hexagonal LaPt3Al2 in P6/mmm
functional: PET-OMat-S (machine-learned potential)
volume: 18.5 Å³ per atom

orthorhombic Mg2PbSnS4 in Pmm2, with the lattice vectors of Mg2PbSnSe4
functional: DD-r2SCANH
calculated band gap: 1.95 eV